Task: estimate the hybrid DFT (HSE06) result for BaCaNiSbO6 (F-43m) (remark: doubtful: the cell and its end members may not have kept one structure).
Answer: ΔE_mix vs. Fm-3m Ba2NiSbO6 and Fm-3m Ca2NiSbO6 20.14 meV per atom

Q: What does PET-MAD-S 1.6 (machine-learned potential) give for the Ca-Sc-Au compound CaSc2Au3 (#123)?
A: The G_H is 34.48 GPa, the Hill-averaged Young's modulus is 90.20 GPa, the elastic modulus C11 is 115.0 GPa, the elastic modulus C12 is 63.84 GPa, the elastic modulus C13 is 53.68 GPa and the elastic modulus C33 is 132.5 GPa.

Task: estimate the DFT (PBEsol) result for the Ni-Au compound NiAu7 (#225).
Answer: lowest Γ-point phonon frequency excluding acoustic modes (imaginary reported as negative) 40.10 cm^-1, λ_ep 0.165 and average distance an electron travels between collisions at 300 K 24.84 nm

Q: What does MS2 give for Hf2SiO (#194)?
A: The volume is 14.2 Å^3/atom.

Q: What does DFT (r2SCAN) give for molybdenum dinitride (#187) (P = 10 GPa) (remark: without LO-TO splitting)?
A: The highest-frequency Γ mode without LO–TO splitting is 1139 cm^-1.

Task: estimate the SOGGA result for CdHgSTe (#25).
Answer: volume 29.1 Å^3/atom

Task: estimate the DFT (PBEsol) result for aluminium monoselenide (#58).
Answer: heat of formation -0.59 eV atom⁻¹

Task: estimate the DFT (r2SCAN) result for AgTl4AlSe8 (P-42m).
Answer: heat of formation -0.38 eV atom⁻¹

Task: estimate the DFT (PBEsol) result for the Hf-In-Ga compound HfIn2Ga (#119).
Answer: lowest Γ-point phonon frequency excluding acoustic modes (imaginary reported as negative) 57.70 cm^-1

Task: estimate the DFT (r2SCAN) result for the Rb-Mg-Bi compound RbMgBi (#129).
Answer: mass density 4.911 g/cm³, mean NN distance 3.259 angstrom, a 4.975 angstrom, lattice constant c 8.710 angstrom and average distance from the Bi site to its 4 nearest neighbors 3.001 angstrom

Q: What does r2SCAN+SOC give for lead tin zinc telluride (Pb2Sn2ZnTe5) (#156)?
A: The volume is 33.5 Å^3/atom.

Task: estimate the SevenNet-0 (machine-learned potential) result for barium iridium bromide (BaIrBr6) (#166) (remark: doubtful: it relaxed to a cell whose proportions differ from the given one's by over 8%; without LO-TO splitting).
Answer: highest-frequency Γ mode without LO–TO splitting 188 cm^-1

Task: estimate the PET-OMAD-S (machine-learned potential) result for 2H-gallium monoarsenide ((11-20) biaxial strain, ε = -0.5%).
Answer: ΔE vs. the undeformed cell 0.417 meV per atom and mean in-plane stress (negative in compression) -0.626 GPa

Q: What does LAK give for NbWCuAl3 (R3m) (remark: doubtful: it includes the strain energy of another functional's geometry)?
A: The heat of formation is -0.32 eV atom⁻¹.

Task: estimate the PET-OMat-S (machine-learned potential) result for MgPb2SnTeS3 (#6).
Answer: transverse wave speed c_T in a polycrystalline solid 1.743 km s⁻¹ and elastic Debye temperature θ_D 192.6 K

Q: What does v2-sregTM give for strontium hafnium oxide (Sr2Hf3O8) (#12)?
A: The hole conductivity effective mass (directional harmonic mean) is 2.453 mₑ.

Q: What does mBEEF give for ScCa2BiO6 (R3)?
A: The volume is 13.5 Å^3/atom.

Q: What does DFT-LDA give for the Mg-Nb-Ni compound MgNb2Ni3 (#123) ((001) biaxial strain, ε = +0.8%)?
A: The D(E) averaged from about 0.2 eV below to about 0.2 eV above E_F is 0.750 states/eV per atom.

Q: What does hybrid DFT (HSE06) give for magnesium gold gallium selenide (Mg2AuGaSe4) (#121) (P = 6 GPa)?
A: The a is 5.818 angstrom, the lattice constant c is 11.01 angstrom, the mass density is 5.627 g/cm³, the mean NN distance is 2.420 angstrom, the shortest Mg–X distance (X in the first shell) is 2.488 angstrom and the longest Mg–X distance (X = first-shell neighbor) is 2.488 angstrom.

Q: What does hybrid DFT (HSE06) give for the Mo-Rh-Pt compound Mo3Rh2Pt (#187)?
A: The heat of formation is -0.10 eV atom⁻¹.

Q: What does rev-vdW-DF2 give for carbon ditelluride (#205)?
A: The volume is 36.5 Å^3/atom.

Q: What does DFT (r2SCAN) give for LaRu2Si2N (#139) (uniaxially strained by -1.5% along [110])?
A: The lowest Γ-point phonon frequency excluding acoustic modes (imaginary reported as negative) is 76.94 cm^-1.

Q: What does BLYP give for rubidium gold iodide (Rb3AuI2) (#71) (remark: doubtful: it includes the strain energy of another functional's geometry)?
A: The heat of formation is -1.31 eV atom⁻¹.

Q: What does PET-OMat-S (machine-learned potential) give for the Mg-Ti-Zn-Ga compound MgTiZnGa (#47)?
A: The G_H is 56.94 GPa, the Hill-averaged Young's modulus is 139.2 GPa, the Poisson's ratio (Voigt–Reuss–Hill average) is 0.222, the longitudinal acoustic velocity (polycrystalline average) is 5.514 km s⁻¹, the transverse wave speed c_T in a polycrystalline solid is 3.296 km s⁻¹ and the elastic Debye temperature θ_D is 427.3 K.

Q: What does hybrid DFT (HSE06) give for Fr2Rb6Te3Se (#42)?
A: The calculated band-gap energy is 2.33 eV.

Q: What does hybrid DFT (HSE06) give for potassium beryllium antimonide (KBeSb) (#187)?
A: The calculated band-gap energy is 1.27 eV.

Q: What does DFT (r2SCAN) give for beta-LiAl (Fd-3m) (+1.5% biaxial strain in the (110) plane)?
A: The D(E) averaged from about 0.2 eV below to about 0.2 eV above E_F is 0.154 states/eV per atom, the ⟨v_F⟩ is 5.381 10⁵ m/s, the free-carrier plasma energy averaged over all directions is 2.598 eV, the ΔE vs. the undeformed cell is 2.786 meV per atom and the mean in-plane stress (negative in compression) is 1.829 GPa.

Task: estimate the DFT (r2SCAN) result for NiAs-type AlAs (P63/mmc) (remark: doubtful).
Answer: D(E) averaged from about 0.4 eV below to about 0.4 eV above E_F 0.215 states/eV per atom

Task: estimate the DFT-LDA result for TlTeO3F (P21/m) (remark: doubtful: it includes the strain energy of another functional's geometry).
Answer: heat of formation -1.25 eV atom⁻¹

Q: What does DFT (PBEsol) give for Pd2AuAl3 (P4/mmm)?
A: The ab-plane ρ × λ is 9.399 10⁻¹⁶ Ω m², the ρ × λ parallel to the c axis is 10.54 10⁻¹⁶ Ω m² and the Poisson's ratio (Voigt–Reuss–Hill average) is 0.384.

Q: What does DFT-LDA give for the W-Rh-Cu compound WRhCu4 (#216)?
A: The D(E) averaged from about 0.2 eV below to about 0.2 eV above E_F is 0.614 states/eV per atom.

Task: estimate the DFT (PBEsol) result for Ba2LuO3Br (#129).
Answer: hole conductivity effective mass (directional harmonic mean) 1.442 mₑ, G_H 35.24 GPa, Hill-averaged Young's modulus 89.00 GPa, elastic modulus C11 130.8 GPa and elastic modulus C12 58.60 GPa